## a free-standing (0001) film of 7 cation layers cut from wurtzite (P63mc) AlN, 2×2 cell, with 3 × (OH⁻ added on the positive face and H⁺ added on the negative face), doped with 1 Sc for Al per 33 Å² cell, dopants in the outermost cation layer at the polarization's positive face
PBEsol on r2SCAN+rVV10 geometries results
remark: not checked against measurements; includes a lasting rearrangement of the host
solution energy (taking up rock-salt ScN and giving off wurtzite AlN): -0.237 eV per Sc